Simulation summary

compound & case & method & remark & result \\
\hline
amorphous SiO2 surface bearing 4.1 OH groups per nm² & reaction Ru(C6H6)(chd) → Ru(C6H6)* + chd (with further changes of bonds; Ru(C6H6)(chd) = (benzene)(1,3-cyclohexadiene)ruthenium), supercell area 1.45 nm², p_gas = 10 Pa & transition-state theory on r²SCAN+rVV10 & this method missed its lab check on sticking probabilities; a lower path may exist; an upper limit; one patch of a glass that a learned potential made; other bonds change too; the adsorbed product is no minimum; the products lie above the transition state; the slab has a lower form & log10 of the net rate per site in s⁻¹, ignoring competing reactions (150 °C) -7.9; log10 of the net rate per site in s⁻¹, ignoring competing reactions (250 °C) -6.5; log10 of the net rate per site in s⁻¹, ignoring competing reactions (350 °C) -5.6; log10 of the net rate per site in s⁻¹, ignoring competing reactions (450 °C) -4.9 \\
bare (110) face of tungsten & reaction MoCl5 → MoCl4* + Cl* at a full inhibitor layer of aniline (bound by aniline → C6H6N* + ½ H2; 2.0 per nm²), supercell area 1.48 nm², p_gas = 10 Pa & transition-state theory on rev-vdW-DF2//r²SCAN+rVV10 & not checked against measurements; an unconfirmed saddle; its electronic state is in doubt; other bonds change too; with estimated vibrations & log10 of the net rate per site in s⁻¹, ignoring competing reactions (250 °C) 4.1; log10 of the net rate per site in s⁻¹, ignoring competing reactions (400 °C) 4.1; log10 of the net rate per site in s⁻¹, ignoring competing reactions (550 °C) 4.0 \\
amorphous Si3N4 with 4.3 NH2 and 4.3 NH per nm² & reaction [C2H4S2]H* + MoO2Cl2 → [C2H4S2]MoO2Cl* + HCl at a full inhibitor layer of 1,2-ethanedithiol (bound by ethanedithiol + NH2* → C2H5S2* + NH3; 3.4 per nm²), less one molecule per cell,, 1.16 nm² cell, gas at 10 Pa & transition-state theory on optB88-vdW//r²SCAN+rVV10 & not checked against measurements; its edge-sharing tetrahedra may be unusually reactive; one patch of a glass that a learned potential made; the reference layer relaxed to a lower form; the slab has a lower form; with estimated vibrations & log10 of the net rate per site in s⁻¹, ignoring competing reactions (250 °C) -1.4; log10 of the net rate per site in s⁻¹, ignoring competing reactions (400 °C) -1.2; log10 of the net rate per site in s⁻¹, ignoring competing reactions (550 °C) -1.1 \\
amorphous Al2O3 surface bearing 7.2 OH groups per nm² & reaction [C6H6N]* + MoO2Br2 → Br* + [C6H6N]MoO2Br at a full inhibitor layer of aniline (bound by aniline + OH* → C6H6N* + H2O; 4.5 per nm²), supercell area 1.11 nm², p_gas = 10 Pa & transition-state theory on HSE06-D3(BJ)//r²SCAN+rVV10 & not checked against measurements; from a constrained structure, not a true saddle; one patch of a glass that a learned potential made; the slab has a lower form; the top may be a constrained point on the way into the layer; with estimated vibrations & log10 of the net rate per site in s⁻¹, ignoring competing reactions (250 °C) -12.3; log10 of the net rate per site in s⁻¹, ignoring competing reactions (400 °C) -9.8; log10 of the net rate per site in s⁻¹, ignoring competing reactions (550 °C) -8.1 \\
bare (0001) face of ruthenium & reaction [C5H14NSi]* + Hf(OtBu)4 → OtBu* + [C5H14NSi]Hf(OtBu)3* (Hf(OtBu)4 = tetrakis(tert-butoxo)hafnium) at a full inhibitor layer of (dimethylamino)trimethylsilane (bound by SiMe3(NMe2) → SiC5H14N* + ½ H2; 1.9 per nm²), less one molecule per cell,, supercell area 1.57 nm², p_gas = 10 Pa & transition-state theory on r²SCAN+rVV10 & not checked against measurements; from a constrained structure, not a true saddle; the final products' energy is unknown; with estimated vibrations & log10 of the net rate per site in s⁻¹, ignoring competing reactions (150 °C) -22.6; log10 of the net rate per site in s⁻¹, ignoring competing reactions (250 °C) -19.3; log10 of the net rate per site in s⁻¹, ignoring competing reactions (350 °C) -17.0 \\
bare TiN(100) slab & reaction [C6H5N]H* + HfCl4 → [C6H5N]HfCl3* + HCl at a full inhibitor layer of aniline (bound by aniline → C6H6N* + ½ H2; 4.5 per nm²), less one molecule per cell,, supercell area 1.78 nm², p_gas = 10 Pa & transition-state theory on rev-vdW-DF2//r²SCAN+rVV10 & not checked against measurements; from a constrained structure, not a true saddle; the products lie above the transition state; with estimated vibrations & log10 of the net rate per site in s⁻¹, ignoring competing reactions (150 °C) -11.2; log10 of the net rate per site in s⁻¹, ignoring competing reactions (250 °C) -8.8; log10 of the net rate per site in s⁻¹, ignoring competing reactions (350 °C) -7.2 \\
amorphous HfO2 with 6.7 OH per nm² & reaction O-H* + HfCl4 → O-HfCl3* + HCl at a full inhibitor layer of butylphosphonic acid (bound by BuPO3H2 + OH* → PC4H10O3* + H2O; 3.3 per nm²), less one molecule per cell,, 1.19 nm² cell, gas at 10 Pa & transition-state theory on optB88-vdW//r²SCAN+rVV10 & not checked against measurements; an unconfirmed saddle; one patch of a glass that a learned potential made; with estimated vibrations & log10 of the net rate per site in s⁻¹, ignoring competing reactions (150 °C) 4.2; log10 of the net rate per site in s⁻¹, ignoring competing reactions (250 °C) 4.1; log10 of the net rate per site in s⁻¹, ignoring competing reactions (350 °C) 4.1 \\